Formula  Case  Theory  Remark  Overall barrier (largest rise from any state to a later one, desorption included) [eV]
F-terminated α-Al<sub>2</sub>O<sub>3</sub>(0001) (15.3 F/nm²)  ligand transfer F* + Al(CH3)3 → CH3* + AlF(CH3)2, which hands CH3 to a top Al atom (originally bonded to 3 O and 3 F; already with 1 CH3 in place of as many F), 1.37 nm² cell  r2SCAN+rVV10  this method missed its lab check on barriers; a surface atom is also pulled from its site; other bonds change too; the product has a lower form  3.29
F-covered monoclinic ZrO<sub>2</sub>(-111), 18.0 F atoms/nm²  ligand transfer F* + SnCl4 → Cl* + SnFCl3, which hands Cl to a top Zr atom (originally bonded to 5 F and 3 O), 1.33 nm² cell  HSE06-D3(BJ)//r2SCAN+rVV10  r2SCAN+rVV10 missed its lab check on barriers; a higher saddle may lie on the way; a more strongly bound state lies off this path; the ligand ends on another atom; the saddle may be that of another motion; the starting site has a lower form; the surface is metastable, as it has a lower form  1.26
(101) surface of α-cristobalite SiO<sub>2</sub> with a single-silanol density of 4.9 nm⁻²  etch step (*O)3SiF + HCl(g) + NH3(g) → (*O)2SiClF + *OH + NH3(g) (HCl breaking the Si-O back bond, with NH3 as the proton's relay), 1.63 nm² cell  HSE06-D3(BJ)//r2SCAN+rVV10  r2SCAN+rVV10 missed its lab check on barriers; a better way to the gas may need less; a higher saddle may lie on the way; a proton is already shared or passed in the adsorbed state; the saddle covers only a later part of the step  2.68
a-HfO<sub>2</sub> surface, F surface density 6.7 nm⁻²  ligand transfer F* + BBr3 → Br* + BFBr2, which hands Br to a top Hf atom (originally bonded to 5 F and 1 O), 1.19 nm² cell  RPBE//r2SCAN+rVV10  r2SCAN+rVV10 missed its lab check on barriers; a more strongly bound state lies off this path; no saddle was found; one patch of a glass that a learned potential made; the surface is metastable, as it has a lower form  0.34